Simulation summary

crystal; symmetry; system; method; remark; formation energy [eV]
In7As6Sb; P1; neutral As vacancy (site 3 of 6), 28-atom cell, from the pure elements; mBEEF; doubtful: it includes the strain energy of another functional's geometry; 2.6